Simulation summary

PBEsol on r2SCAN geometries predicts that arsenic on the copper sublattice at the γ_us configuration for (111) slip by 1/6[11-2] in Cu in Fm-3m (remark: not checked against measurements) has a segregation energy (on the site nearest the fault plane, negative if bound) of -0.138 eV.
r2SCAN+rVV10 predicts that a monoclinic P21/c ZrO2 (001) film sandwiched between short-circuited W(110) electrodes (8 cation planes thick, clamped to the polar phase's lattice, twofold axis a along the polar phase's long axis, bcc W strained to fit the film, abrupt single-domain model) (remark: not checked against measurements) has an energy relative to the same capacitor with a polar film of -7 meV per formula unit and a part of the energy relative to the polar capacitor that comes from the two interfaces and the field of 0.23 J/m².
RPBE gives H diffusion along the Σ11 (113)[1-10] symmetric tilt grain boundary in fcc Al (remark: the same calculation in r2SCAN missed its lab check) a segregation energy from its most stable site in bulk Al (negative if bound) of -0.17 eV.
LC-ωPBE-D3(BJ)/SMD//B3LYP-D4 gives hydrolysis of the Nb–O bond in the Nb2O5 cluster model NbO(OH)2-ONbO(OH)2 by H2O in aqueous solution (3 further explicit waters, in pure water, hydrolysis) (remark: this method missed its lab check; the metal has fewer neighbors than in many solids, so may react far more easily than its film; the metal may hold too few waters; ωB97M-V's barriers on metals are below measured ones; forms with a further bridge, which can be much lower, were left out) a Gibbs energy barrier at 25 °C (largest rise from the reactants or any minimum reached first) of 49.2 kJ/mol and a log10 of the Eyring rate per bond in s⁻¹ (25 °C, in pure water) of 4.2.
PBE0-D3(BJ)//ωB97X-D3(BJ) predicts that cleavage of the HSS–H bond in gas-phase H2S2 (parent molecule: disulfane) (remark: not checked against measurements) has a bond dissociation energy at 0 K of 2.96 eV.
LAK on r2SCAN geometries predicts that an O atom (bonded to 2 In and 2 Ga; 2.39 Å from the defect) at an O vacancy (charge 0; the missing O was bonded to 1 In, 1 Ga and 2 Zn; nearest metals Ga at 1.5 Å, Zn at 1.5 Å, Zn at 2.3 Å, In at 2.7 Å and Ga at 3.4 Å) in amorphous multicomponent oxide with In, Ga and Zn cations in a mole ratio of 1:3:2 (remark: such values missed their lab check; a learned potential made the glass) has a quadrupole coupling C_Q of ¹⁷O of 1.69 MHz.
r2SCAN meta-GGA gives an In atom (bonded to 6 O at 2.10 to 2.35 Å) in amorphous multicomponent oxide with In, Ga and Zn cations in a mole ratio of 4:1:1 (defect-free, quenched sample 3) (remark: such values missed their lab check, which had only other elements; a learned potential made the glass) a quadrupole coupling C_Q of ¹¹⁵In of 161 MHz and a field-gradient asymmetry η of 0.83.
optB88-vdW//rev-vdW-DF2 gives Al adlayer on the Mo(110) surface (1.12 nm² cell) (remark: not checked against measurements) a mean formation energy per adsorbate (0.9 per nm², against Al(s)) of -0.60 eV, a mean formation energy per adsorbate (10.7 per nm², against Al(s)) of -0.90 eV, a mean formation energy per adsorbate (12.5 per nm², against Al(s)) of -0.85 eV and a mean formation energy per adsorbate (14.3 per nm², against Al(s)) of -0.82 eV.
r2SCAN+rVV10 predicts that amorphous InGaZnO4 with OH (rearranged, 1.7 HCl adsorbed per nm²) (1.16 nm² cell) (remark: a rebuilt layer, which a real surface needn't reach; one patch of a glass that a learned potential made) has a mean Bader charge (added H bonded to 1 O) of 0.63 e and a mean H-O bond length (added H bonded to 1 O) of 0.999 Å.
LAK + Landauer transport gives the bcc Mo(110) / AlNi-terminated Cmmm Ni5Al3(001) junction (listed from the bottom up, matched at 14:4 surface cells, strained by up to 2.4%, close-packed rows parallel) (remark: the same calculation in r2SCAN missed its lab check on sharp joins of pure metals; an idealized interface) a specific resistance of 2.29 fΩ m², a mean electron reflection probability (incident from the lower Mo) of 74.8 %, a mean electron reflection probability (incident from the upper Ni5Al3) of 53.8 % and a Landauer conductance per area of 0.2806 ×10¹⁵ S/m².
r2SCAN+rVV10 gives the etch step (*Si)SiF3 + F2(g) → *SiF + SiF4(g) (F2 breaking the last Si-Si back bond; once the site has reacted with 2 F2) on Si0.5Ge0.5(100)-(2×1) surface, each dimer atom capped by one F (at a site where one Si atom starts bonded to F at 1.56, F at 1.59, F at 1.60, Si at 2.34 Å, 1.22 nm² cell) (remark: one random arrangement of the alloy) a zero-point correction to the adsorption energy before reaction of 0.02 eV and a zero-point correction to the reaction energy (from the separated reactants to the separated products) of 0.06 eV.
r2SCAN+rVV10 predicts that a substrate-free ZrO2 film with a thickness of 8 cation layers, cut parallel to the (101) plane of the polar Pca21 crystal (polar axis c, with 1 HCl taken up on each face per 37 Å² cell, faces named by its polarization as cut) (remark: not checked against measurements; the film left that phase as it relaxed, and what it became depends on the search) has a mean bond length in cation layer 7 (counted from the polarization's positive face) of 2.121 Å and a mean bond length in cation layer 8 (counted from the polarization's positive face) of 2.123 Å.
PBEsol (partly with r2SCAN force constants) + T-matrix and Boltzmann transport gives Ga_B in c-BAs (neutral, 1e20 defects/cm³) (remark: the same calculation in r2SCAN missed its lab check) a mean phonon-defect scattering rate (1.5 THz) of 0.31 ns⁻¹, a mean phonon-defect scattering rate (2 THz) of 1.3 ns⁻¹, a mean phonon-defect scattering rate (3 THz) of 44 ns⁻¹, a mean phonon-defect scattering rate (4 THz) of 91 ns⁻¹, a mean phonon-defect scattering rate (6 THz) of 46 ns⁻¹ and a mean phonon-defect scattering rate (8 THz) of 23 ns⁻¹.
RPBE//rev-vdW-DF2 predicts that the elementary step Al(C2H5)2Br* → Al(C2H5)Br* + C2H5* on Al-terminated γ-phase TiAl(110) (remark: this method puts whole depositions too far uphill) has a reaction energy (each species adsorbed separately) of -0.23 eV.
r2SCAN+rVV10 gives the etch step *RuO + *Cl → RuOCl(g) (the Ru is an adatom, and takes Cl from the terrace) on Ru(0001) with 6.0 Cl per nm² on its terrace (1.01 nm² cell) (remark: not checked against measurements; other bonds change too; the product is barely a minimum) a reaction energy (to the adsorbed products, before desorption) of -0.04 eV.
ωB97M-V//ωB97X-D3(BJ) gives NH2⁻ formation from SnCl2(NH2)2 by gas-phase DEA with loss of neutral SnCl2(NH2) (remark: not checked against measurements) a thermochemical threshold energy at 0 K of 2.38 eV.